{"compound": "Ru(acac)2(CO)2 adsorbed on Ru/Si-terminated CsCl-type RuSi(110)", "system": "acac: acetylacetonate", "method": "detailed balance with unit sticking on optB88-vdW//rev-vdW-DF2", "remark": "the same calculation in rev-vdW-DF2 missed its lab check on binding energies", "log10 of the desorption rate constant in s⁻¹ at 200 °C": 10.2, "log10 of the desorption rate constant in s⁻¹ at 300 °C": 12.3, "log10 of the desorption rate constant in s⁻¹ at 400 °C": 13.7}